CrZnAc<sub>2</sub>O<sub>6</sub> [P4/mmm, #123] was studied in HSE06, where its calculated bandgap energy equals 1.76 eV.

RuRb<sub>4</sub>O<sub>4</sub> [C2/m, #12] was studied in HSE06, where its calculated bandgap energy equals 2.06 eV.

Within HSE06, β-YF<sub>3</sub> is found to have a calculated bandgap energy of 10.26 eV.

antifluorite Li<sub>2</sub>S [Fm-3m, #225] was studied in HSE06, where its calculated bandgap energy equals 4.34 eV.

Al<sub>3</sub>MgCa [I-4m2, #119] was studied in r2SCAN, where its calculated bandgap energy equals 0.00 eV.

Within GW (G₀W₀@r²SCAN), Au<sub>2</sub>BaF<sub>8</sub> [I-4, #82] is found to have a calculated bandgap energy of 6.78 eV.

Within HSE06, MoPaCr<sub>2</sub>O<sub>8</sub> [C2, #5] is found to have a calculated bandgap energy of 1.91 eV.

IrRbS<sub>2</sub> [R3m, #160] was studied in r2SCAN, where its calculated bandgap energy equals 1.53 eV.

Within HSE06, Mn<sub>2</sub>Na<sub>4</sub>O<sub>5</sub> [Fddd, #70] is found to have a calculated bandgap energy of 3.58 eV.

Within HSE06, CdYCsBr<sub>6</sub> [P312, #149] is found to have a calculated bandgap energy of 4.66 eV.

Within r2SCAN, InPd<sub>6</sub>La [P4/mmm, #123] is found to have a calculated bandgap energy of 0.00 eV.

SnAu<sub>7</sub> [C2/m, #12] was studied in r2SCAN, where its calculated bandgap energy equals 0.00 eV.